Computed values

pristine ruthenium (0001) substrate, surface Ru atom (bonded to 9 Ru, and to C of the adsorbate; 0.1 Å above the adsorbate-free surface's top heavy atom) beside reacted Mo(C6H6)2 (split into C12H10Mo (on Ru) and 2 × H (on Ru)), θ = 0.99 nm⁻²
functional: PBEsol ΔSCF on r2SCAN+rVV10 geometries
remark: its lab check passed, but had no case like this; other products may be lower
Ru 3d5/2 XPS peak position on a Fermi-referenced binding-energy scale calibrated with one measured line: 279.70 eV
E_B(Ru 3d5/2) − E_B(substrate Ru 3d5/2): -0.29 eV